Crystal	Symmetry	Method	Remark	Formation energy [eV per atom]
W2S3Se	Cm, No. 8	DFT (r2SCAN)	doubtful: it includes the strain energy of another functional's geometry	-0.84